Computed values

crystal & symmetry & case & functional & remark & substitutional energy [eV] \\
\hline
Hf5Ir3 & P63/mcm & Ti substituting for Hf (8-fold site), 1 in 20 & r2SCAN & - & -0.20 \\
Sr$_{2}$Ir$_{4}$InSb$_{3}$ & C222 & germanium-for-antimony substitution (GeSb) (4-fold site), 1 in 9 & PBEsol & - & 0.14 \\
T′-La2CuO4 & I4/mmm & K substituting for La, 1 in 10 & r2SCAN & - & 9.28 \\
Sr$_{5}$Bi$_{3}$O & Fmmm & antimony-for-bismuth substitution (SbBi) (9-fold site), 1 in 12 & HSE06 & - & -0.35 \\
YTaN$_{2}$ & R$\bar{3}$m & lutetium-for-yttrium substitution (LuY), 1 in 7 & PBEsol & - & -0.06 \\
Zr3Ir2NiZnAl2 & Cm & Ta substituting for Zr (site 1 of 2), 1 in 9 & PET-OMAD-S (machine-learned potential) & - & 0.84 \\
Pd2AuSn & P4/mmm & Cd substituting for Sn, 1 in 8 & vdW-DF2 & doubtful: it includes the strain energy of another functional's geometry & -0.73 \\
tetragonal HfO$_{2}$ & - & rhodium-for-hafnium substitution (RhHf), 1 in 8 & LDA & doubtful: it includes the strain energy of another functional's geometry & 10.24 \\
HfZrMoZn & P4mm & niobium-for-zirconium substitution (NbZr), 1 in 8 & PBEsol & - & 0.23 \\
In$_{2}$Ga$_{4}$As$_{5}$Sb & Pm & silicon-for-gallium substitution (SiGa) (site 1 of 4), 1 in 8 & HSE06 & doubtful: it includes the strain energy of another functional's geometry & 1.61 \\
MoIr3O8 & R-3 & F substituting for O (next to 3 Ir), 1 in 16 & r2SCAN & - & 0.06 \\
In$_{4}$AlPAs$_{4}$ & I$\bar{4}$m2 & zinc-for-indium substitution (ZnIn) (next to 2 As and 2 P), 1 in 12 & PBEsol & doubtful: it relaxed to a cell whose proportions differ from the given one's by over 8% & 0.57 \\